DFT-PBE gives tetragonal Sr3Ti2SnO9 in #123 (biaxially strained by +4.5% in the (001) plane) a mean atomic volume of 13.7 Å3/atom. SevenNet-0 (machine-learned potential) predicts that hexagonal AuCoAs in #189 (under an applied pressure of 2.5 GPa) has a mean atomic volume of 15.5 Å3/atom. PET-OMat-S (machine-learned potential) gives monoclinic Mg3Cd4SeTe6 in #8 (biaxially strained by -2% in the (001) plane) a mean atomic volume of 33.9 Å3/atom. DFT-PBE predicts that orthorhombic Zn3Ge3P4Cl4 in #44 has a mean atomic volume of 22.5 Å3/atom. DFT-PBE gives orthorhombic LuCrB4 in #55 a mean atomic volume of 9.4 Å3/atom. DFT-PBEsol gives SrPbTi2O6 in P4/mmm a mean atomic volume of 12.0 Å3/atom. DFT (LDA) predicts that tetragonal ordered In0.5Al0.5Sb in #115 (under an applied pressure of 4 GPa) has a mean atomic volume of 28.7 Å3/atom. DFT (LDA) predicts that SiGe in P3m1 (+1.2% uniaxial strain along [11-20]) has a mean atomic volume of 20.7 Å3/atom.